DFT results

1. Ag4MgF6 (space group P4/mnc): r²SCAN m_n* parallel to the (001) plane 0.48 m0, c-axis electron effective mass 0.46 m0
2. CuMg2Co3O8 (space group R3m, No. 160): r²SCAN+U m_n* parallel to the (001) plane 6.3 m0, c-axis electron effective mass 13 m0
3. Mg2TcO4 (space group Imm2, No. 44): r²SCAN c-axis electron effective mass 3.2 m0, electron effective mass along a 5.3 m0, conduction-band effective mass along b 6.2 m0
4. C38H36 (space group P-1, No. 2): r²SCAN+rVV10 electron effective mass along a 2.9 m0, electron effective mass at 4° from the normal to the ac plane 22 m0
5. Tl5LaS4 (space group C2/m, No. 12): r²SCAN+rVV10 conduction-band effective mass along b 0.27 m0, effective mass of electrons at an angle of 20° to the normal of the ab plane 0.28 m0, m_e* at 20° from a 1.1 m0
6. C7H7NO2S (space group P2_1/c, No. 14): r²SCAN+rVV10 effective mass of electrons at an angle of 12° to the normal of the ab plane 30 m0, m_e* at 12° from a 37 m0, conduction-band effective mass along b 50 m0
7. RbTlRuBr6 (space group P312, No. 149): r²SCAN+rVV10 m_n* parallel to the (001) plane 4.2 m0, c-axis electron effective mass 1.6 m0
8. Na2PdBr6 (space group P21/c): r²SCAN+rVV10 conduction-band effective mass along b 1.5 m0, effective mass of electrons at an angle of 7° to the normal of the ab plane 2.0 m0, m_e* at 7° from a 2.4 m0
9. K2LiInAs2 (space group Cmce, No. 64): r²SCAN+rVV10 electron effective mass along a 0.16 m0, c-axis electron effective mass 0.18 m0, conduction-band effective mass along b 0.18 m0
10. BiCu2VO6 (space group P-1, No. 2): r²SCAN m_e* at 2° from a 2.5 m0, electron effective mass at 2° from [01−1] 6.5 m0, electron effective mass at 25° from [111] 40 m0
11. C13H10N4S (space group C2/c, No. 15): r²SCAN+rVV10 conduction-band effective mass along b 2.5 m0, electron effective mass at 24° from [101] 2.7 m0, electron effective mass at 16° from [10−1] 8.6 m0
12. NaAgMnBr4 (space group Imma, No. 74): r²SCAN+U+rVV10 electron effective mass along a 0.32 m0, conduction-band effective mass along b 0.34 m0, c-axis electron effective mass 0.38 m0